Calculated properties

Experimentally, BN (cubic, F-43m) has an electron affinity of -0.3 eV. According to RPBE, the (110) surface plane of boron nitride [F-43m] (film 6.4 angstroms in thickness) has a CBM depth below vacuum of 4.14 eV. At the DFT (r2SCAN) level, a 2D form of ReMoNbS6 shows a CBM depth below vacuum of 4.65 eV.